First-principles data

Within RPBE, a single Rh adatom on the Rh_0.75Pb_0.25 surface alloy on Rh(111) (alloyed in the top layer only) (remark: not checked against measurements; the added element's arrangement is assumed) is found to have an E_a for hopping along the fast-diffusion direction of 0.551 eV and an E_exch, barrier for swapping with a top-layer atom of 0.936 eV.

Within rev-vdW-DF2, the reaction Mo(cyclo[CCHCHCHCHCH])* → Mo* + cyclo[CCHCHCHCHCH]* on Mo/N-terminated β-Mo2N(001) (remark: this method puts whole depositions too far uphill) is found to have a ΔE of reaction with adsorbates at infinite separation of 0.25 eV.

Within HSE06 hybrid DFT, a pair made of the O interstitial and the F interstitial in zinc-blende SiGe (ordered alloy, lowest-energy configuration for each charge state) (remark: not checked against measurements) is found to have a relaxation volume at charge +1, Fermi level at the top of the valence band of 23.4 Å3, a ΔV_rel (q = +1, E_F = E_C) of 20.6 Å3, a minimum dE_f/dε over defect orientations for biaxial tensile strain in the (001) plane, q = +1, E_F at the VBM of -168 meV/%, a maximum dE_f/dε over defect orientations for biaxial tensile strain in the (001) plane, q = +1, E_F at the VBM of -146 meV/%, a rate of change of the formation energy with uniaxial-stress tensile strain along [110], q = +1, Fermi energy at the valence band edge, lowest value over orientations of -120 meV/% and a max ∂E_form/∂ε for [110] uniaxial stress, tension positive, maximum taken over orientations, charge state q = +1, ε_F = VBM of -21 meV/%.

the reaction SiH2Cl* → SiHCl* + H* on Cu(111) was studied in r2SCAN+rVV10//rev-vdW-DF2 (remark: not checked against measurements), where its ΔE of reaction with adsorbates at infinite separation equals 0.06 eV.